DFT results

Task: estimate the HSE03 result for the zirconium vanadium nitride ZrV₂N (Cmmm, No. 65).
Answer: near-Fermi-level density of states (DOS, window half-width ≈ 0.2 eV) 0.682 states/eV per atom and average Fermi velocity 3.651 10⁵ m/s

Task: estimate the LDA result for SnSSe (P6₃mc, No. 186) (+3% equibiaxial strain in (0001), other strain components zero).
Answer: calculated E_g^dir 0.716 eV